Simulation summary

At the r²SCAN level, monoclinic Sr₃MgSi₂O₈ (tristrontium magnesium disilicate) (C2/c) shows a compression modulus of 110 GPa.
At the r²SCAN level, triclinic Cu₂ZnSiSe₃S (P1) shows a volume of 20.3 A^3/atom.